Simulation summary

Calculations on the reaction RuHCl3* + H* → RuCl3* + H2* on Al/Ru-terminated RuAl(110) with optB88-vdW//rev-vdW-DF2 (remark: the same calculation in rev-vdW-DF2 missed its lab check; the path's real top is probably higher; probably too high; only an estimate, as no saddle converged) yield a ΔE‡ from the separately adsorbed reactants of 0.84 eV.
With rev-vdW-DF2, we obtain for the elementary step MoO₂Cl₂* + Al* ⟶ MoO₂Cl* + AlCl* on Al-precovered Mo(321) at 5.4 Al per nm² (in-plane cell area 1.11 nm²) (remark: this method missed its lab check on clean surfaces' barriers; it may split as it lands) a ΔE‡ from the separately adsorbed reactants of 0.41 eV.
With rev-vdW-DF2, we obtain for the reaction HfCp2Cl2* + H* → HfCpCl2* + CpH* on Si-terminated HfSi(210) (axes b < c < a) (remark: this method missed its lab check; the path may rise further; a lower path, on which other bonds change too, may exist; only an estimate, as no saddle converged) a ΔE‡ from the separately adsorbed reactants of 1.42 eV.
Calculations on the reaction MoH2* + H* → MoH* + H2* on Mo/Si-terminated tetragonal MoSi2(110) with r2SCAN+rVV10//rev-vdW-DF2 (remark: the same calculation in rev-vdW-DF2 missed its lab check; the saddle has no imaginary mode on a rigid slab) yield a ΔE‡ from the separately adsorbed reactants of 0.70 eV.
Calculations on the reaction Rh(CH2CHCH2)3* + H* → Rh(CH2CHCH2)2* + CH3CHCH2* on Rh(100) with optB88-vdW//rev-vdW-DF2 (remark: the same calculation in rev-vdW-DF2 missed its lab check; a bond is so stretched that an adsorbate may be little more than its pieces; the saddle is only one stage's, and another may be higher; the barrier may be far too high, as the path may not begin at the reactant's lowest pose; the path may not begin at the reactant's pose; DFT didn't follow the whole path; the saddle is mainly another motion than the bond's breaking) yield a ΔE‡ from the separately adsorbed reactants of 1.15 eV.
With r2SCAN+rVV10//rev-vdW-DF2, we obtain for the reaction CH₃NCH* + O* → CH₃NC* + OH* on the Ni(111) surface (remark: the same calculation in rev-vdW-DF2 missed its lab check) a ΔE‡ from the separately adsorbed reactants of 1.34 eV.
With rev-vdW-DF2, we obtain for the reaction Cu(hfac)2* + O* → Cu(hfac)* + CF3C(O)2CHC(CF3)O* on Cu(111) (hfac: hexafluoroacetylacetonate) (remark: this method missed its lab check; only an estimate, as no saddle converged) a ΔE‡ from the separately adsorbed reactants of 0.78 eV.
Calculations on the reaction NiCl2* + Si* → NiCl* + SiCl* on Ni-terminated δ-Ni2Si(100) (axes b < a < c) precovered with 13.4 Si per nm² (in-plane cell area 1.05 nm²) with optB88-vdW//rev-vdW-DF2 (remark: the same calculation in rev-vdW-DF2 missed its lab check on clean surfaces' barriers; the surface itself rearranges; it may split as it lands; the barrier may be too low, as DFT didn't follow the whole path) yield a ΔE‡ from the separately adsorbed reactants of 0.21 eV.
With RPBE//rev-vdW-DF2, we obtain for the reaction ZrF4* + Al* → ZrF3* + AlF* on Al-terminated D023-ZrAl3(110) (remark: the saddle is only one stage's, and another may be higher; DFT didn't follow the whole path) a ΔE‡ from the separately adsorbed reactants of 1.25 eV.
With r2SCAN+rVV10//rev-vdW-DF2, we obtain for the reaction Ru(chd)(CO)3* + O* → Ru(cyclo[CH2CHCHCHCHCH])(CO)3* + OH* on Ru(10-15) (chd: 1,3-cyclohexadiene) (remark: the same calculation in rev-vdW-DF2 missed its lab check; the barrier may be far too high, as the path may not begin at the reactant's lowest pose) a ΔE‡ from the separately adsorbed reactants of 1.84 eV.
With r2SCAN+rVV10//rev-vdW-DF2, we obtain for the reaction Cu(iPr-amd)* + H* → Cu* + HiPr-amd* on Al-terminated θ-CuAl2(001) precovered with 16.4 H per nm² (1.83 nm² cell, HiPr-amd: N,N'-diisopropylacetamidine, iPr-amd: N,N'-diisopropylacetamidinate) (remark: the same calculation in rev-vdW-DF2 missed its lab check on clean surfaces' barriers; the surface itself rearranges; the layer rearranges into a higher form than its reference, and a lower one may exist; the barrier may be too high, as the path starts above the reactants' lowest state; may include a further rebuilding of the surface; the barrier may be too low, as DFT didn't follow the whole path) a ΔE‡ from the separately adsorbed reactants of 2.12 eV.
Calculations on the reaction TiCp(NH)Cl3* + H* → TiCp(NH)Cl2* + HCl* on N/Ti-terminated TiN(100) with r2SCAN+rVV10//rev-vdW-DF2 (remark: the same calculation in rev-vdW-DF2 missed its lab check; a reactant or product has no intact minimum) yield a ΔE‡ from the separately adsorbed reactants of 2.03 eV.
Calculations on the reaction Ni(CH2CHCH2)(Cp)* + H* → Ni(Cp)* + CH3CHCH2* on Ni/Si-terminated NiSi(010) (axes b < a < c) with rev-vdW-DF2 (remark: this method missed its lab check; a lower path, on which other bonds change too, may exist; the barrier may be far too high, as the path may not begin at the reactant's lowest pose; only an estimate, as no saddle converged) yield a ΔE‡ from the separately adsorbed reactants of 1.11 eV.
Calculations on the reaction Ta(NH2)(Cp)* + H* → Ta(NH2)* + CpH* on N-terminated ε-TaN(10-11) with rev-vdW-DF2 (remark: this method missed its lab check; the surface itself rearranges; a much lower path may exist; the path's real top is probably higher; only an estimate, as no saddle converged) yield a ΔE‡ from the separately adsorbed reactants of 3.31 eV.
With optB88-vdW//rev-vdW-DF2, we obtain for the reaction IrF₂* + H* → IrF* + HF* on the Ir(100) surface (remark: the same calculation in rev-vdW-DF2 missed its lab check) a ΔE‡ from the separately adsorbed reactants of 0.53 eV.
Calculations on the reaction Co(Me-amd)2* + H* → Co(Me-amd)* + HMe-amd* on Si-terminated CoSi2(111) precovered with 8.1 H per nm² (1.49 nm² cell, HMe-amd: N,N'-dimethylacetamidine, Me-amd: N,N'-dimethylacetamidinate) with rev-vdW-DF2 (remark: this method missed its lab check on clean surfaces' barriers; it may split as it lands; the layer has a lower arrangement that the search missed) yield a ΔE‡ from the separately adsorbed reactants of 1.26 eV.